near-interface V_Si-3H complex at SiO2 on Si0.75Ge0.25(001) coherently strained to Si, depth in Si0.75Ge0.25 = 3.5 Å, relative to interface 1 by TASK (remark: one site in one model; one charge is only metastable; the same calculation in HSE06 missed its lab check) → E(+1/0) − EV, with EV of Si0.75Ge0.25 -0.49 eV
titanium trialuminide (space group I4/mmm, #139), interstitial Br, most stable, Br replaces an Al atom and kicks it out, 6 Al and 3 Ti around Br, host Al displaced off lattice sites, Br chemical potential from Br2 molecules in the gas phase by r2SCAN+rVV10 on rescaled r2SCAN geometries (remark: not checked against measurements) → solution energy without ZPE correction 4.50 eV, solution energy including r2SCAN zero-point energy 4.51 eV
In-Ga-Zn oxide (amorphous, 2:3:1 metal atomic ratio), O atom (bonded to 1 In and 2 Ga; 2.58 Å from the defect) at interstitial H (charge -1; as H on metal; nearest metals In at 1.8 Å, Zn at 1.9 Å, Ga at 2.3 Å, In at 2.6 Å and In at 3.5 Å) by HSE06 on r2SCAN geometries (remark: such values missed their lab check; a learned potential made the glass; usually not the lowest form at this charge; includes a lasting rearrangement of the glass) → C_Q (e²qQ/h) of ¹⁷O 5.66 MHz
(Ba, Ta):Hf0.5Zr0.5O2, antipolar orthorhombic Pbca, Ba/(all cations) = 6.25%, Ta/(all cations) = 12.5%, zero pressure, one Hf13Zr13Ta4Ba2O64 SQS by r2SCAN+rVV10 (remark: not checked against measurements) → ΔE vs. Pca2_1 -19.1 meV per formula unit
sellaite (magnesium difluoride), Au dopant on a Mg site by DD-RSH-CAM (remark: this method missed its lab check on levels) → spectral width of the emission at room temperature (e⁻ capture, initial q = +1) 1.01 eV
CH3CH(CH3)OH(a) → CH3CH(CH3)O(a) + H(a) on Ru(0001) precovered with 0.6 p-cymene/nm², 1.59 nm² cell, cymene: p-cymene by r2SCAN+rVV10//rev-vdW-DF2 (remark: the same calculation in rev-vdW-DF2 missed its lab check on clean surfaces' barriers) → Ea from the adsorbed reactant 0.70 eV
the reaction SiCl4* → SiCl3* + Cl* on Si-terminated NbSi2(10-12) precovered with 16.3 F per nm², 1.53 nm² cell by r2SCAN+rVV10//rev-vdW-DF2 (remark: the same calculation in rev-vdW-DF2 missed its lab check on clean surfaces' barriers; the surface itself rearranges; the layer rearranges into a lower form than its reference; the layer has a lower arrangement that the search missed; the barrier may be too high, as the path starts above the reactants' lowest state; counts from the reactant's rearranged layer; the top may be too high, as its layer is in a higher form than the reactant's; may include a further rebuilding of the surface) → Ea from the adsorbed reactant 3.53 eV
gallium(III) nitride (space group P6_3mc, #186), substitutional Co on the Ga site at a pure-screw threading dislocation (b = c), pure screw, b = [0001] along its own line, minimum-energy core found, single defect in a cell 10.4 Å long along the line by HSE06 on r2SCAN geometries (remark: not checked against measurements) → lowest-formation-energy charge state in the dislocation core, EF at midgap 0.00 e, thermodynamically stable defect charge state in bulk, midgap Fermi level -1 e, charge transition level ε(+1/0) at the dislocation core, relative to the bulk VBM 1.54 eV, charge transition level ε(0/-1) at the dislocation core, relative to the bulk VBM 2.46 eV, Fermi level above the bulk VBM at which the defect in the bulk changes between charge states +1 and 0 0.08 eV, Fermi level above the bulk VBM at which the defect in the bulk changes between charge states 0 and -1 1.48 eV